Computed values

DFT (r2SCAN) gives Cu₂NiS₄Si (Fmm2) an occupied S 3p band center relative to the Fermi level of -4.48 eV.
DFT (r2SCAN) predicts that AsC₂Nb₃ (P6₃/mmc) has an occupied As 4p band center relative to the Fermi level of -4.15 eV.